Within TASK, Cd2SrO3 (Immm) is found to have a conduction-band effective mass of 0.29 m_e.
Within AM05, CdAgKS2 (P2/c) is found to have a conduction-band effective mass of 0.47 m_e.
Rb3NaLiI5 (Imm2) was studied in DFT (LDA), where its conduction-band effective mass equals 0.26 m_e.
Within DFT-PBEsol, VTaLa2O8 (I-4m2) is found to have a conduction-band effective mass of 1.60 m_e.
Cd2BeSTe2 (Cm) was studied in DFT (LDA), where its conduction-band effective mass equals 0.13 m_e.
Within r²SCAN+D3(BJ)-ATM, KNaCdSnS4 (I-4) is found to have a conduction-band effective mass of 0.31 m_e.
Within DFT-PBEsol, HfBaAs2O8 (C2/m) (remark: doubtful) is found to have a conduction-band effective mass of 0.50 m_e.
Cu2InAlSSe3 (P1) was studied in HLE17, where its conduction-band effective mass equals 0.18 m_e.
Within DFT (LDA), GaVO4 (gallium orthovanadate) (Cmcm) (remark: doubtful) is found to have a conduction-band effective mass of 2.52 m_e.
AuLi4NI2 (Immm) was studied in rev-vdW-DF2, where its conduction-band effective mass equals 0.25 m_e.
NaMgZnBO3Br2 (R3) was studied in vdW-DF-cx, where its conduction-band effective mass equals 0.42 m_e.
Sn2KCsO3 (C2) was studied in AK13, where its conduction-band effective mass equals 1.00 m_e.
Within r²SCAN+D3(BJ)-ATM, ZrCa2O4 (Pbam) is found to have a conduction-band effective mass of 0.96 m_e.
Within rVV10, Sc2AsPS8 (P1) is found to have a conduction-band effective mass of 0.84 m_e.
Within r²SCAN+D3(BJ), Cu2TaNbO6 (C2/m) (remark: doubtful) is found to have a conduction-band effective mass of 2.71 m_e.
Within r²SCAN+D3(BJ), Li6Br2I3Cl (P1) is found to have a conduction-band effective mass of 0.41 m_e.
GaYN2 (P-4m2) was studied in DFT (LDA), where its conduction-band effective mass equals 0.23 m_e.
Within DFT-PBEsol, LaLiSe2 (R-3m) is found to have a conduction-band effective mass of 0.45 m_e.
SnSi4C5 (Imm2) was studied in HISS, where its conduction-band effective mass equals 0.29 m_e.
Within optB88-vdW, RhNaRb2Br6 (P-3m1) is found to have a conduction-band effective mass of 0.96 m_e.
Within DFT-r2SCAN, Cd2SbAsS4Br2 (Cm) is found to have a conduction-band effective mass of 0.53 m_e.
AgSr2Sb (R-3m) was studied in DFT-r2SCAN (remark: doubtful: the gap is so narrow that the bands may be inverted), where its conduction-band effective mass equals 0.16 m_e.
Within DFT-r2SCAN, Cd3SbClI2 (Pm) is found to have a conduction-band effective mass of 0.19 m_e.
ZnLi2Br2Cl2 (Cmm2) was studied in DFT-PBEsol, where its conduction-band effective mass equals 0.38 m_e.
Within HISS+SOC, AlIn3As2SbP (Cm) is found to have a conduction-band effective mass of 0.10 m_e.
Within DFT-r2SCAN, Mg2FeH6 (Fm-3m) is found to have a conduction-band effective mass of 0.91 m_e.
Within rMS-RPBEl, Rb2Ag2TiSe4 (C222) is found to have a conduction-band effective mass of 1.08 m_e.
Within DFT-r2SCAN, CuSrLiCl5F (P1) (remark: doubtful) is found to have a conduction-band effective mass of 2.10 m_e.
Within r²SCAN-L, Zn3BeS4 (Amm2) is found to have a conduction-band effective mass of 0.24 m_e.
Within DFT-PBEsol, FrNa4Br5 (Immm) is found to have a conduction-band effective mass of 0.32 m_e.
Within DFT-r2SCAN, NaIrS2 (P3m1) is found to have a conduction-band effective mass of 0.39 m_e.
CdPb4S5 (Immm) was studied in DFT-r2SCAN, where its conduction-band effective mass equals 0.23 m_e.